At the r²SCAN+rVV10 level, Ag2CuBr4 (I-42m) shows an electron effective mass mn* (density of states) of 9.0 m_e, an effective density of states at the conduction band edge at room temperature of 6.7e+20 cm^-3, an E(next same-spin CB) − E(lowest CB) of 1.89 eV, a hole eff. mass of 1.1 m_e, a mdh* of 1.0 m_e and an effective valence band density of states (300 K) of 2.6e+19 cm^-3.

At the r2SCAN level, Ti4SnO10 (P-1) shows an electron effective mass mn* (density of states) of 2.0 m_e, an effective density of states at the conduction band edge at room temperature of 7e+19 cm^-3, an energy difference between the first and second conduction bands of 0.07 eV, a hole eff. mass of 2.0 m_e, a mdh* of 2.0 m_e and an effective valence band density of states (300 K) of 7e+19 cm^-3.

According to r2SCAN, Li2Sc2Pd2PbSn (P-4m2) has an electron effective mass mn* (density of states) of 4.1 m_e, an effective density of states at the conduction band edge at room temperature of 2.1e+20 cm^-3, an energy difference between the first and second conduction bands of 0.00 eV, a hole eff. mass of 0.36 m_e, a mdh* of 2.0 m_e and an effective valence band density of states (300 K) of 6.8e+19 cm^-3.

At the r²SCAN+rVV10 level, Na2Li2SrBi2 (R-3m) shows an electron effective mass mn* (density of states) of 0.098 m_e, an effective density of states at the conduction band edge at room temperature of 7.7e+17 cm^-3, an energy difference between the first and second conduction bands of 1.66 eV, a hole eff. mass of 0.45 m_e, a mdh* of 1.4 m_e and an effective valence band density of states (300 K) of 4.3e+19 cm^-3.

At the r2SCAN level, Cu2GaAlO4 (P-3m1) shows an electron effective mass mn* (density of states) of 0.59 m_e, an effective density of states at the conduction band edge at room temperature of 1.1e+19 cm^-3, an energy difference between the first and second conduction bands of 1.60 eV, a hole eff. mass of 3.2 m_e, a mdh* of 23 m_e and an effective valence band density of states (300 K) of 2.8e+21 cm^-3.

At the r²SCAN+rVV10 level, AmSn3I8 (P3m1) shows an electron effective mass mn* (density of states) of 0.44 m_e, an effective density of states at the conduction band edge at room temperature of 7.4e+18 cm^-3, an E(next same-spin CB) − E(lowest CB) of 0.04 eV, a spin splitting between the conduction band edges of 0.00 eV, a hole eff. mass of 2.9 m_e and a mdh* of 1.9 m_e.

According to r²SCAN+U, CaCrF6 (R-3) has an electron effective mass mn* (density of states) of 4.6 m_e, an effective density of states at the conduction band edge at room temperature of 2.4e+20 cm^-3, an E(next same-spin CB) − E(lowest CB) of 2.86 eV, a spin splitting between the conduction band edges of 1.54 eV, a hole eff. mass of 15 m_e and a mdh* of 18 m_e.

At the r2SCAN level, Cd2B2O5 (P-1) shows an electron effective mass mn* (density of states) of 0.44 m_e, an effective density of states at the conduction band edge at room temperature of 7.3e+18 cm^-3, an energy difference between the first and second conduction bands of 1.77 eV, a hole eff. mass of 5.0 m_e, a mdh* of 10 m_e and an effective valence band density of states (300 K) of 8.3e+20 cm^-3.